{"formula": "BGaO4Pb", "sg": "P21/m", "xc": "DFT-r2SCAN", "total magnetic moment per atom [μ_B/atom]": 0.00}